DFT results

| crystal | space group | case | method | remark | result |
|---|---|---|---|---|---|
| Sr4NbSnTi2O12 | I4/mmm | - | MACE-MPA-0 (machine-learned potential) | - | atomic volume 13 Å³/atom |
| HfS2Se2Sn | P3m1, trigonal | vanadium at the Sn position, 1 in every 4 substituted | HSE06 | doubtful | net μ_spin per cell 0.000 μ_B; largest local spin magnetic moment μ_spin 0.000 μ_B |
| As2OSr4 | I4/mmm, tetragonal | (100)-oriented surface, thickness t = 9.7 Å | HSE06@PBE | - | calculated VBM–CBM gap 1.1 eV |
| hafnium titanium chromium nitride Hf5TiCr2N8 | I4/mmm, tetragonal | - | vdW-DF2 | doubtful: it includes the strain energy of another functional's geometry | E_mix (ref. Ti3CrN4 and Hf3CrN4, both P4/mmm) -0.589 meV atom⁻¹ |